Simulation summary

Cs2Mn3Cl8 (space group C2/m) / r²SCAN+U+rVV10 / maximum on-site magnetic moment 4.49 μB / magnetization 0.00 T / energy change from FM to the most stable non-FM ordering -1 meV per magnetic atom